Simulation summary

| Crystal | Space group | Theory | Remark | Formation energy [eV/atom] |
|---|---|---|---|---|
| InGaSbAs | Pm | TPSS | doubtful: it includes the strain energy of another functional's geometry | -0.14 |
| ScInN2 | P4/mmm | GGA-PBEsol | - | -0.90 |
| In2Ga4AsSb5 | Pm | GGA-PBEsol | - | -0.09 |
| In2Ga2SbP3 | Fmm2 | GGA-PBEsol | - | -0.20 |